Simulation summary

We ran HSE06 on triclinic Li₂ZnB₂O₅ (P1) and found that its calculated min. direct gap is 6.23 eV, its theoretical density is 3.05 g/cm³ and its decomposition energy (negative if stable) is 17 meV atom⁻¹.